Simulation summary

Compound & Space group & System & Functional & Remark & Result \\
\hline
single F atom adsorbed on a free-standing buckled antimonene monolayer & - & - & dielectric-dependent range-separated hybrid r²SCAN & - & highest stable charge state 1 e; lowest thermodynamically stable charge state -1 e \\
Hf$_{2}$Ag & I4/mmm & r2SCAN structure & r²SCAN + Boltzmann transport with a constant mean free path & not checked against measurements & three-axis average of the transverse orbital MR at a field-mean free path product of 100 T nm 0.48 %; three-axis average of the transverse orbital MR at a field-mean free path product of 1000 T nm 22 %; longitudinal Lorentz-force magnetoresistance Δρ/ρ$_{0}$ (three-axis mean, B × mean free path = 100 T nm) 0.46 %; longitudinal Lorentz-force magnetoresistance Δρ/ρ$_{0}$ (three-axis mean, B × mean free path = 1000 T nm) 16 % \\
In-doped wurtzite GaN with In on 33.3% of cation sites & - & (0001) film at 0% biaxial strain, one quasi-random Ga32In16N48 cell & LDA & not checked against measurements & ε$_{⊥}$(0) relative to c at fixed strain 11.00; static dielectric constant along c at fixed strain 12.15 \\
product complex of the gas-phase ligand exchange Ru(C2H5)Cp(CO)2 + BH3 → RuHCp(CO)2 + BH2CH2CH3 & - & singlet & PBE0-D3(BJ)//ωB97X-D3(BJ) & not checked against measurements & enthalpy at 298 K with respect to the infinitely separated reactants -121.8 kJ/mol \\